DFT results

compound; space group; case; functional; shear modulus [GPa]; modulus of elasticity in tension [GPa]; experiment
HgBeTe₂; P4₂/m, no. 84; -; r²SCAN+rVV10; 7; 17; -
CrAs; P6₃/mmc, no. 194; -; r²SCAN; 68; 166; -
ordered ZnGeSb₀.₂₅As₁.₇₅; F4̄3m, no. 216; -; r²SCAN; 19; 53; -
Cu₉Ta₁₀F₆₀; P1̄, no. 2; -; r²SCAN+U; 7; 19; -
Fe₇Ti₄O₁₈; P3, no. 143; -; r²SCAN+U; 59; 159; -
HP-clinoenstatite MgSiO₃; -; -; r²SCAN; 84; 205; "MgSiO3 (perovskite, Pnma): shear modulus 185 GPa (298 K); MgSiO3 (phase not stated): Young's modulus 90 GPa (ceramic)"
Li2V3O5; P42/m; -; r²SCAN+U; 102; 254; -
Mn₃FeBe₂B₄; Amm2, no. 38; -; r²SCAN; 219; 523; -
3C-BaOsO₃; -; ISPIN = 1; r²SCAN; 34.9; 99; -
Ti₂Mn₃Ga; P6₃/mmc, no. 194; -; PBEsol; 91; 238; -
Mg₃VO₄; P2/c, no. 13; -; r²SCAN+U; 127; 306; -
ThOs₄B₄; P4₂/n, no. 86; -; r²SCAN; 137; 355; -
Ba₂Mg(NH₂)₆; R3̄, no. 148; -; r²SCAN; 7; 18; -
CuCoGeO₄; Imma, no. 74; -; r²SCAN+U+rVV10; 70; 186; -
rock salt ZnO; Fm3̄m, no. 225; -; PBEsol; 69; 186; "ZnO (P63mc): Young's modulus 123.5 GPa (polycrystal, 298 K); ZnO (zincite, P63mc): shear modulus 44.2 GPa (polycrystal, 298 K, 99% dense, ultrasonic interferometry)"
Sr₃V₅O₁₂; Ia3̄d, no. 230; -; r²SCAN+U; 58; 150; -
W₂B; I4/mcm, no. 140; -; r²SCAN; 168.4; 435; -
TeS₂; P3̄m1, no. 164; -; r²SCAN+rVV10; 21; 51; -
Mg₃InN₃; R3m, no. 160; -; r²SCAN; 63; 162; -
Sc₃CrC₂N₂; P6₃/mmc, no. 194; -; r²SCAN; 147; 355; -
WRe; Fd3̄m, no. 227; -; r²SCAN; 154; 400; -
MoBe₁₂; I4/mmm, no. 139; -; r²SCAN; 164; 357; MoBe12 (phase not stated): Young's modulus 103.46 GPa (polycrystal, 1533 K, pressed, 95.8% dense)
WCr₃Pt₄; C2/m, no. 12; -; r²SCAN; 79; 209; -
NiAlSb; F4̄3m, no. 216; -; r²SCAN; 50; 131; -
Nb₆Mn₆BeSi₃As₂; P3, no. 143; -; r²SCAN; 108; 263; -
MnB; Cmcm, no. 63; -; r²SCAN; 197; 470; -
ordered Hg₀.₅Zn₀.₅Te; P4̄m2, no. 115; -; r²SCAN; 18; 48; -
Ca₂Mg₂Cd₂NiO₇; R3̄m, no. 166; -; r²SCAN; 76; 196; -
Zr₂Co₃Al; R3̄m, no. 166; -; r²SCAN; 45; 120; -
Fe₄N; Cmce, no. 64; -; r²SCAN; 59; 161; Fe4N (γ', Pm-3m): Young's modulus 159 GPa
Nb₃Pd; Pm3̄n, no. 223; -; r²SCAN; 76; 202; -
Mo₂GaB₂; Cmmm, no. 65; -; r²SCAN; 89.7; 240; -